Calculated properties

At the DFT-LDA level, Ta2NbSi2 in P4/mbm, no. 127 shows an average DOS within approximately ±0.2 eV of the Fermi level of 0.626 states/eV per atom.